First-principles data

At the DFT (PBE) level, WC-type CrC in P-6m2 shows a calculated energy band gap of 0.0 eV.
According to HSE06@PBE, orthorhombic HfSnO4 in Cmmm, orthorhombic (-1% [010] uniaxial strain) has a calculated energy band gap of 3.9 eV.
At the HSE06 hybrid DFT level, LiGaTe2 in R3m shows a calculated energy band gap of 0.2 eV. When LiGaTe2 (chalcopyrite, I-42d) is measured, the band gap is 2.41 eV (single crystal, 298 K).
According to HSE06@PBE, tetragonal Ba2MgCl4I2 in I4/mmm, tetragonal (pressure: 1.5 GPa) has a calculated energy band gap of 4.5 eV.